Computed values

According to TASK, an O vacancy with added F near the interface of amorphous Al2O3 on amorphous SiO2 (2.1 Å into the amorphous Al2O3 from interface 1) (remark: one site in one model; a metastable level in HSE06; includes a wider rearrangement of the stack; the same calculation in HSE06 missed its lab check) has a 0/-1 trap level above the valence band edge of amorphous Al₂O₃ of 3.68 eV.